{"compound": "LaRhP", "space_group": "I41md", "method": "PBEsol with the coupling to phonons", "Sommerfeld coefficient γ [mJ/(mol K²)]": 6.02}
{"compound": "B2 PdIn", "method": "PBEsol with the coupling to phonons", "Sommerfeld coefficient γ [mJ/(mol K²)]": 2.45}
{"compound": "Ru2PdBe2", "space_group": "I4/mmm", "method": "PBEsol with the coupling to phonons", "Sommerfeld coefficient γ [mJ/(mol K²)]": 9.88}
{"compound": "CaIrSn2", "space_group": "Cmcm", "method": "PBEsol with the coupling to phonons", "Sommerfeld coefficient γ [mJ/(mol K²)]": 4.52}
{"compound": "LaIrAs", "space_group": "I41md", "method": "PBEsol with the coupling to phonons", "Sommerfeld coefficient γ [mJ/(mol K²)]": 6.97}
{"compound": "Ti3N2H2", "space_group": "R-3m", "method": "PBEsol with the coupling to phonons", "Sommerfeld coefficient γ [mJ/(mol K²)]": 7.21}
{"compound": "LiTaRu2", "space_group": "Fm-3m", "method": "PBEsol with the coupling to phonons", "Sommerfeld coefficient γ [mJ/(mol K²)]": 11.42}
{"compound": "Zr2RuCu", "space_group": "Fm-3m", "method": "PBEsol with the coupling to phonons", "Sommerfeld coefficient γ [mJ/(mol K²)]": 12.17}